With r2SCAN, we obtain for the V_Si–He complex in NiSi (space group Pnma, orthorhombic) (remark: not checked against measurements) a common logarithm of the vacancy content per matrix atom that puts half of the He in He–vacancy complexes at 100 °C of -35.2, a common logarithm of the vacancy content per matrix atom that puts half of the He in He–vacancy complexes at 400 °C of -19.9 and a common logarithm of the vacancy content per matrix atom that puts half of the He in He–vacancy complexes at 800 °C of -12.8. Calculations on the V_Ta–He complex in TaN (space group P-6m2, hexagonal) with r2SCAN (remark: not checked against measurements) yield a common logarithm of the vacancy content per matrix atom that puts half of the He in He–vacancy complexes at 100 °C of -56.5, a common logarithm of the vacancy content per matrix atom that puts half of the He in He–vacancy complexes at 400 °C of -31.7 and a common logarithm of the vacancy content per matrix atom that puts half of the He in He–vacancy complexes at 800 °C of -20.2.